DFT results

Q: What does PET-MAD-S 1.6 (machine-learned potential) give for Al2AsP [P-6m2] (1 + 1 superlattice)?
A: The Debye temperature derived from elastic moduli is 389.3 K.

Task: estimate the PET-OMat-S+D3(BJ) (machine-learned potential) result for TlAlPSb [Pmm2].
Answer: Debye temperature derived from elastic moduli 223.7 K

Q: What does MACE-MPA-0 (machine-learned potential) give for hexagonal Eu$_2$Zn$_2$SiGe [P$\bar{6}$m2] (1 + 1 superlattice)?
A: The Debye temperature derived from elastic moduli is 264.2 K.

Q: What does PET-OMAD-S (machine-learned potential) give for rhombohedral Ta$_3$W$_3$Au$_2$ [R32] (1 + 1 superlattice)?
A: The Debye temperature derived from elastic moduli is 240.6 K.

Q: What does DFT (PBEsol) give for B2 MoW [Pm-3m] (1 + 1 superlattice)?
A: The Debye temperature derived from elastic moduli is 413.1 K.

Task: estimate the DFT (PBEsol) result for Ni4In3Sn3 [P2/c] (2 + 2 superlattice).
Answer: Debye temperature derived from elastic moduli 265.4 K

Q: What does DFT (LDA) give for trigonal CsAlAsH [P3m1]?
A: The Debye temperature derived from elastic moduli is 272.2 K.

Task: estimate the DFT (PBEsol) result for tetragonal Ti$_2$TaNbBi$_2$ [P4mm] (1 + 1 superlattice).
Answer: Debye temperature derived from elastic moduli 311.1 K